DFT results

* GeF4 adsorbed on bare Cu(111), coverage 1.14 per nm², intact: r2SCAN+rVV10 (remark: at best metastable, as a reacted form is lower in r2SCAN+rVV10) shortest bond length between an Ge atom of the adsorbate and an Cu atom of the surface 2.31 angstrom, shortest bond length between an F atom of the adsorbate and an Cu atom of the surface 2.01 angstrom, largest Ge-F bond length change, adsorbed minus free molecule 0.281 angstrom